DFT results

Calculations on trigonal CuNiIn$_{3}$ (space group P3m1, No. 156) with PET-OMat-S (machine-learned potential) yield an isotropic shear modulus μ (Hill approximation) of 31.61 GPa, an E$_{Hill}$ of 83.18 GPa, a C11 of 107.2 GPa, a C12 of 60.87 GPa, a C13 of 46.65 GPa and a C33 of 158.8 GPa. Calculations on cubic NbIrCu$_{4}$ (space group F-43m, No. 216) with DFT (r2SCAN) yield a formation energy per atom of -0.16 eV per atom. Calculations on tetragonal LiVN$_{2}$ (space group I-42d, No. 122) with PET-MAD-S 1.6 (machine-learned potential) yield a C44 of 57.39 GPa, a Poisson's ratio (Hill) of 0.285, a polycrystalline longitudinal elastic wave velocity v$_{l}$ of 6.899 km s⁻¹, a shear sound speed (polycrystalline) of 3.784 km s⁻¹ and a Debye temperature from elastic wave velocities of 559.9 K. With SevenNet-l3i5+D3(BJ) (machine-learned potential), we obtain for trigonal Mg$_{2}$Hg$_{2}$Se$_{3}$Te (space group P3m1, No. 156) (+1% biaxial strain parallel to (0001)) a cell volume per atom of 29.7 Å3/atom. With PBEsol+DMFT, we obtain for LaY3Co4 (space group Imm2) a max. long-lived d moment (PM state) of 0.489 Bohr magnetons, a max. instantaneous d moment of 1.488 Bohr magnetons and a quasiparticle mass enhancement factor m*/m$_{b}$ of 1.857. With PET-OMat-S (machine-learned potential), we obtain for trigonal BaSr$_{2}$O$_{3}$ (space group P-3m1, No. 164) a cell volume per atom of 19.0 Å3/atom. Calculations on HfRuRhGa (space group F-43m) with DFT (LDA) yield a lowest Γ-point phonon frequency excluding acoustic modes (imaginary reported as negative) of 176.1 1/cm. Calculations on orthorhombic Sc$_{2}$TiRh$_{3}$ (space group Cmmm, No. 65) with HSE03 yield a cell volume per atom of 15.9 Å3/atom.